Crystal	Case	Method	Remark	Result
reaction Ta(N(CH3)2)2(NH2)* → Ta(HN(CH3)2)(N(CH3)2)(NH)* on N-terminated ε-TaN(10-11)	-	rev-vdW-DF2	-	r(N···H) of the scissile bond in the transition structure 1.26 angstrom; N···H distance in the TS geometry (bond making) 1.38 angstrom; ν_imag of the transition state (magnitude, slab frozen) 1181 cm^-1; Bader charge on the adsorbate in the transition state (net) 0.05 e; ZPE difference between transition state and initial state -0.13 eV
bare (100)-oriented silicon surface with asymmetric dimers in a primitive (2×2) pattern	C atom (bonded to O and 2 C, and to Si of the surface) of intact adsorbed hexafluoroacetylacetone (enol), coverage 0.85 per nm²	HSE06 ΔSCF on r2SCAN+rVV10 geometries	its lab check passed, but had no case like this	C 1s core-electron binding energy (CEBE) from the adsorbate-free substrate's vacuum level on a scale anchored to one measured line 291.57 eV